Simulation summary

reaction Al(acac)I2* → AlI2* + acac* on Al/Cu-terminated θ-CuAl2(101), acac: acetylacetonate by r²SCAN+rVV10//rev-vdW-DF2 (remark: this method puts whole depositions too far uphill) => reaction energy (each species adsorbed separately) 0.06 eV
diamond-cubic Ge (space group No. 227), vacancy–silicon complex (V_Ge–Si_Ge), spin state with total moment 2 μB for defect charge -2 and 1 μB for defect charge -3 by DD-r²SCAN (remark: the spin is unsure; the pair isn't bound at some charges; depends on the cell's size) => transition level above valence band (-2/-3) 0.55 eV, transition level below conduction band (-2/-3) 0.15 eV
tetragonal ZrO2 in P42/nmc with La at 3.12% and Sc at 3.12% of the cation sites and O vacancies at 1.56% of the O sites for charge neutrality, stress-free, Zr30LaScO63 SQS supercell, one configuration by r²SCAN+rVV10 => mean Born effective charge of La 4.24 e, mean Born effective charge of Zr 5.42 e, mean Born effective charge of Sc 3.96 e, mean Born effective charge of O -2.71 e
NH2/NH-terminated β-Si3N4(0001) with 6.0 NH2 nm⁻² and 6.0 NH nm⁻², C atom (in C8H21N3Ta; bonded to 3 H and C; one of 5 alike) of the adsorbed product of the step N-Ta(NtBu)(NEt2)2* + NH3 → N-Ta(NtBu)(NH2)(NEt2)* + HNEt2 (earlier: Ta(NtBu)(NEt2)3 binds at N-H and loses NEt2 as HNEt2), at a coverage of 0.67/nm² by PBEsol ΔSCF on r²SCAN+rVV10 geometries (remark: not checked against measurements; the product may have lower forms) => core-level C 1s binding-energy shift (relative to C bonded to 3 H and C in gaseous Ta(NtBu)(NEt2)3, C-C 1.53 Å) -0.70 eV
cubic Ni3 Si1 (space group No. 221), palladium replacing silicon by DFT (r2SCAN) => Bader charge of Pd -0.34 e, magnetic moment of Pd 0.23 μB, relaxation volume 6.1 Å³, shortest Pd-Ni distance 2.52 Å
4H-SiC, vanadium replacing silicon neighboring a carbon-on-silicon antisite, 4H stacking, defect charge +1, Si site with 4×C at 1.88 to 1.89 Å plus Si site with 4×C at 1.89 to 1.90 Å by DFT (r2SCAN) (remark: such values missed their lab check) => initial-state C 1s binding-energy shift from the perfect crystal (one atom 1.0 Å from the defect's centre) 1.37 eV, initial-state C 1s binding-energy shift from the perfect crystal (one atom 1.5 Å from the defect's centre) 4.01 eV, initial-state C 1s binding-energy shift from the perfect crystal (mean over 2 atoms 2.3 Å from the defect's centre) 1.18 eV, initial-state C 1s binding-energy shift from the perfect crystal (mean over 2 atoms 2.5 Å from the defect's centre) 0.73 eV, initial-state C 1s binding-energy shift from the perfect crystal (one atom 3.0 Å from the defect's centre) 1.11 eV, initial-state C 1s binding-energy shift from the perfect crystal (one atom 3.3 Å from the defect's centre) 0.72 eV
tetragonal SrTiO3 (space group I4/mcm), W on Ti's site, net spin 0 μB at charge +2 and 1 μB at charge +1 by DFT (r2SCAN) (remark: one charge would lose its carrier to a band; depends on the cell's size; may include a distortion of the host itself; such barriers missed their lab check, and real ones can be far lower) => classical capture barrier from the configuration-coordinate curves (electron capture at charge +2) 0.15 eV, Marcus capture barrier (electron capture at charge +2) 0.15 eV
In-Ga-Zn oxide (amorphous, 1:1:2 metal atomic ratio), O atom (bonded to 1 In, 1 Ga and 1 Zn; 2.44 Å from the defect) at an O vacancy with one H 2.1 Å away (charge -1; as H on metal; the missing O was bonded to 2 Ga and 1 Zn; the metals nearest to the vacant site are Ga at 1.4 Å, Ga at 1.4 Å, Zn at 2.1 Å, In at 3.1 Å and Zn at 3.1 Å) by DFT (r2SCAN) (remark: not checked against measurements; a learned potential made the glass; metals trap two of the electrons, and in HSE06 such forms are almost never as stable as charge +1; without the cell's charged background, about 0.2 eV higher per unit of positive charge; with the core hole its sign may differ) => initial-state O 1s binding-energy shift (relative to its element's mean in the defect-free film) -0.38 eV, initial-state O 1s binding-energy shift (relative to the same atom without the defect) -0.08 eV
O vacancy near the amorphous La2O3/amorphous HfO2 interface, 2.3 Å deep in the a-HfO2 layer measured from interface 1, bonded to 3 Hf by TASK (remark: one site in one model; not converged with the cell's size; a lower structure may be missing; the same calculation in HSE06 missed its lab check) => transition level above valence band of amorphous La2O3 (+2/+1) 2.82 eV
α-quartz SiO2 (space group P3221), Hf on Si's site next to interstitial Na, charge +1, atom: O with 1 Si at 1.62 Å, 1 Hf at 1.96 Å and 1 Na at 2.48 Å, 2.0 Å from the defect by PBEsol ΔSCF on r²SCAN geometries (remark: such values missed their lab check) => core-level O 1s binding-energy shift (relative to the perfect crystal) 0.18 eV
HBr on unpassivated, bare Nb(110), associative (non-dissociative) adsorption at 0.81 nm⁻² by r²SCAN+rVV10 (remark: at best metastable, as a reacted form is lower in r2SCAN+rVV10) => shortest bond from adsorbate Br to surface Nb 2.81 Å, largest change in Br-H bond length on adsorption 0.030 Å
the gas-phase reaction MoCl5 + SiH3OH → Mo(OSiH3)Cl4 + HCl, second reactant: a molecular model of a lone silanol, in its smallest model; surface modeled: silica by CCSD(T)//ωB97X-D3(BJ) (remark: not checked against measurements; its basis overbinds saddles with such heavy atoms, so the barrier is probably too low) => activation enthalpy at 298 K (from separated reactants, doublet path) 7.8 kJ/mol
cubic ordered Mg0.75Cd0.25Te (space group No. 215), cobalt replacing magnesium, alloy with an ordered atomic arrangement by r²SCAN+rVV10 => Bader charge of the Co atom (defect charge +1) 0.64 e, Bader charge of the Co atom (defect charge 0) 0.65 e, Bader charge of the Co atom (defect charge -1) 0.38 e
H2 adsorbed on Mo(110) precovered with 1.7 PhMe per nm², A = 1.75 nm² by rev-vdW-DF2 (remark: the search may have missed a lower arrangement of the layer) => net Bader charge on the adsorbate -0.20 e, work function change on adsorption -0.05 eV, highest harmonic wavenumber of the adsorbate 2414 cm-1
a Ga vacancy with added 2 H near the interface of Al2O3 on GaN(0001), 0.8 Å into the GaN from interface 1, the Ga face, (0001), of GaN against Al2O3 by HISS (remark: one site in one model; not checked against measurements) => binding energy (positive if bound) relative to 2 free H atoms (charge -1 before and after) 9.82 eV, binding energy (positive if bound) relative to 2 free H atoms (Fermi level at mid-gap of GaN) 9.82 eV
Ga3AlP4 (space group P-43m), Ag on Al's site, an ordered alloy, with the pure elements as reservoirs by hybrid DFT (HSE06) (remark: not converged with the cell's size; not checked against measurements) => formation energy with Fermi level at valence band top (charge +1) 3.94 eV
bare Pt(111), ordered monolayer of the carboxylic acid C8H8O2 (R-COOH → RCOO* + ½ H2, R = benzyl) by r²SCAN+rVV10 on rev-vdW-DF2 geometries (remark: not checked against measurements; a small difference, which magnifies errors) => reaction energy per added molecule (on going from 3.75 to 4.28 per nm², negative if favourable) 0.2 eV, reaction energy per added molecule (on going from 4.28 to 5.00 per nm², negative if favourable) 0.2 eV
Ir(111), with a quarter layer of O in fcc hollows (2×2), band of the C-C stretch of CH bonded to two C and Ru (mixed with the bend of CH bonded to two C and Ru; the higher in wavenumber of 2 such; 4 modes per cell) at the reacting site after the step RuCp2 → C10H9Ru* + H* (RuCp2 dissociates at a C-H bond of a ring), 1.0 nm² cell by DFT (PBEsol) (remark: not checked against measurements; the product may have lower forms) => infrared intensity (per cell, field normal to the surface) 2.3 km/mol
low-density amorphous structure of InGaZnO4 at 4.75 grams per cubic centimetre, O atom (bonded to 2 In and 1 Ga; to 2 In, 1 Ga and 1 Zn without the defect; 3.18 Å from the defect) at an O vacancy holding two H (charge 0; as two H on metals; the missing O was bonded to 1 In and 3 Zn; nearest metals Zn at 1.8 Å, In at 1.9 Å, Zn at 2.0 Å, Zn at 3.2 Å and Zn at 3.2 Å) by LAK on r²SCAN geometries (remark: such values missed their lab check; a learned potential made the glass; includes a lasting rearrangement of the glass) => quadrupole coupling C_Q of ¹⁷O 4.56 MHz
CuAu-ordered Ga0.5Al0.5As (space group No. 115), iridium replacing gallium, alloy with an ordered atomic arrangement by DD-RSH-CAM (remark: a charge may not be stable) => highest stable charge 2 e, lowest stable charge -2 e
single F adatom on bare rutile TiO2(110) by transition-state theory on rev-vdW-DF2 with r²SCAN+rVV10's prefactor (remark: the same calculation in r2SCAN+rVV10 missed its lab check on barriers; it may desorb before it hops; depends on the slab's thickness) => rate per path of hopping in the easiest direction (25 °C) 3.2e-09 s⁻¹, rate per path of hopping in the easiest direction (100 °C) 5.6e-05 s⁻¹, rate per path of hopping in the easiest direction (250 °C) 4.0 s⁻¹, rate per path of hopping in the easiest direction (400 °C) 1900 s⁻¹
gaseous tantalum pentafluoride (TaF5), F atom (bonded to Ta; F-Ta 1.84 Å; one of 3 alike), free molecule by all-electron r²SCAN ΔSCF on r²SCAN+rVV10 geometries (remark: its lab check passed, but lacked some of these elements) => core-level F 1s binding-energy shift (relative to F bonded to H in gaseous HF) -0.82 eV
tetragonal ordered Ga0.5Al0.5Sb (space group No. 115), interstitial chlorine, ordered alloy, under the most favorable growth conditions for the defect, Δμ_Cl = -2.31 eV relative to the elemental phase by r²SCAN+rVV10 with HSE06 band edges (remark: a lower state may be missing; not checked against measurements) => formation energy with Fermi level at valence band top (charge +1) 2.32 eV, formation energy with Fermi level at valence band top (charge 0) 3.06 eV, formation energy with Fermi level at valence band top (charge -1) 3.23 eV, formation energy with Fermi level in mid gap 2.69 eV
luzonite Ga3AlAs4 (space group P-43m), Co on Al's site, an ordered alloy by DFT (r2SCAN) => Bader charge of the Co atom (defect charge 0) 0.47 e, Bader charge of the Co atom (defect charge -1) 0.54 e